Simulation summary

When B1 SrTe (at 1 GPa) is calculated with PBE, the hole effective mass m_h* harmonically averaged over directions is 0.352 m0.